DFT results

Crystal & Symmetry & System & Theory & Result \\
\hline
Mo$_2$Se$_2$TaTe$_4$ & P3m1 & in the unit cell of Mo$_2$VSe$_2$Te$_4$ & HSE & DOS within ~0.2 eV of E$_F$ 0.301 states/eV per atom \\
O$_8$Ti$_3$V & Immm & -0.75% (100) biaxial strain & HSE & net magnetic moment μ 0.08 μB/atom \\